{"formula": "an adlayer of CH3C on Ni-terminated δ-Ni2Si(100) (axes b < a < c)", "case": "1.05 nm² cell", "xc": "r2SCAN+rVV10//rev-vdW-DF2", "remark": "not checked against measurements; the surface itself rearranges", "average formation energy per adsorbate at a coverage of 7.6 nm⁻², relative to gas-phase CH4 and H2 [eV]": 2.54, "average formation energy per adsorbate at a coverage of 10.5 nm⁻², relative to gas-phase CH4 and H2 [eV]": 2.93}